anatase TiO2 with 1 Be for Ti and 2 interstitial H in 16 formula units, lowest arrangement found, stress-free, space group P1, the ideal anatase cell's axes a ≤ b by DFT (LDA) (remark: the same calculation in r2SCAN+rVV10 missed its lab check) -> relative contribution of the soft mode to the lattice dielectric constant along a 0.20, soft-mode dielectric strength normalised to the sum over all polar phonons (E ∥ c) 0.12